Calculated properties

- ordered Sn0.25Ge0.75 [I-42d], antimony on the tin site, 1 in 8: PBEsol substitution energy 0.52 eV
- In3GaAsSb3 [R3m], Si substituting for In (next to 3 As and 1 Sb), 1 in 12: vdW-DF3-opt2 substitution energy 1.20 eV
- Hf4SnC2Bi [P-6m2], aluminum on the tin site, 1 in 4: PBEsol (remark: doubtful) substitution energy 0.39 eV
- CsCl-type VRu, tungsten on the vanadium site, 1 in 16: PET-OMat-S (machine-learned potential) substitution energy 0.93 eV